{"compound": "NaMoTl2F6", "space_group": "Fm-3m, No. 225", "system": "(111)-plane biaxial strain: +2%", "method": "DFT (PBEsol)", "largest local spin magnetic moment μ_spin [μ_B]": 1.879, "elastic strain energy [meV atom⁻¹]": 1.880, "mean in-plane stress σ∥ (positive = tensile) [GPa]": 0.984}
{"compound": "Sc3Co", "space_group": "P6_3/mmc, No. 194", "system": "cell parameters taken from Sc3Sn", "method": "PBEsol+SOC", "largest local spin magnetic moment μ_spin [μ_B]": 0.880, "maximum absolute local orbital moment [μ_B]": 0.089}
{"compound": "GdYO2F2", "space_group": "C2/m, No. 12", "method": "r²SCANh", "largest local spin magnetic moment μ_spin [μ_B]": 6.939, "ΔE_mix vs. R-3m GdOF and R-3m YOF [meV atom⁻¹]": 2.115}
{"compound": "spinel Ni2GeO4", "system": "at 4 GPa", "method": "MS-B86bl", "largest local spin magnetic moment μ_spin [μ_B]": 1.651, "experiment": "Ni2GeO4 (cubic, Fd-3m) at ambient pressure: ordered moment = 2.2 μB (for Ni, 4.2 K)"}
{"compound": "RbIrF6", "space_group": "R-3m, No. 166", "system": "cell parameters taken from KIrF6", "method": "mTASK", "largest local spin magnetic moment μ_spin [μ_B]": 1.431}
{"compound": "MoTlOCl4", "space_group": "C2", "method": "r²SCAN+rVV10", "largest local spin magnetic moment μ_spin [μ_B]": 0.467}
{"compound": "CsVTe2", "space_group": "C2/c, No. 15", "method": "HSE12s", "largest local spin magnetic moment μ_spin [μ_B]": 2.116}
{"compound": "Ba2LaFeO6", "space_group": "Fm-3m", "system": "on the lattice of Ba2ScFeO6", "method": "r²SCAN-L", "largest local spin magnetic moment μ_spin [μ_B]": 2.319}